Simulation summary

c-elemental silicon, substitutional Pt paired with an interstitial Na atom, charge 0, spin 1/2, about C1 symmetry, nucleus: Na with 9 Si at 2.51 to 2.83 Å and 1 Pt at 2.67 Å, part of the defect, 2.67 Å from the atom with the most spin by r2SCAN on HSE06 geometries (remark: the ground state is unsure; the isotropic part lacks core polarization) -> isotropic part of the sodium-23 hyperfine tensor 0.01 MHz, anisotropic ²³Na hyperfine constant b (A∥ = a + 2b) 0.54 MHz